With r²SCAN+rVV10, we obtain for Pd3Ge in I4/mcm, #140 a bulk elastic modulus of 175 GPa.